{"formula": "ScGa3O6", "sg": "R3", "xc": "PBE", "energy of mixing from Sc2O3 and Ga2O3 in the R-3c structure [meV/atom]": 21.80}
{"formula": "Sc5Ga3O12", "sg": "R3", "xc": "r2SCAN", "energy of mixing from Sc2O3 and Ga2O3 in the R-3c structure [meV/atom]": 30.39}